Calculated properties

We ran RPBE on the (010) surface of orthorhombic SrCaAg2 (space group Pmma, orthorhombic) (slab: large) and found that its adsorption energy of H by RPBE is -0.369 eV.

We ran RPBE on orthorhombic Hf3Pd4P3 (space group Pnma, orthorhombic) and found that its adsorption energy of H by RPBE is -0.57 eV.

When the (110) surface of tetragonal Mg4PtCu (space group I422, tetragonal) is calculated with RPBE, the adsorption energy of H by RPBE is -0.20 eV.

We ran RPBE on the (0001) surface of hexagonal Ti2IrGa3 (space group P63/mmc, hexagonal) (slab: large) and found that its adsorption energy of H by RPBE is -0.44 eV, its adsorption energy of OH by RPBE is -1.33 eV and its adsorption energy of H less that of OH by RPBE is 0.89 eV.

When the (110) surface of HfZn3 (space group Cmcm) is calculated with RPBE, the adsorption energy of H by RPBE is -0.12 eV.

We ran RPBE on the (310) surface of monoclinic LaNi2In2 (space group C2/m, monoclinic) and found that its adsorption energy of H by RPBE is -0.18 eV, its adsorption energy of OH by RPBE is -0.85 eV and its adsorption energy of H less that of OH by RPBE is 0.67 eV.

When the (211) surface of tetragonal Nb4NiGa (space group P4/mcc, tetragonal) is calculated with RPBE, the adsorption energy of H by RPBE is -0.878 eV, the adsorption energy of CO by RPBE is -2.40 eV and the adsorption energy of H less that of CO by RPBE is 1.52 eV.

When the (112) surface of tetragonal TiWNi6 (space group P4/mmm, tetragonal) is calculated with RPBE, the adsorption energy of H by RPBE is -0.52 eV.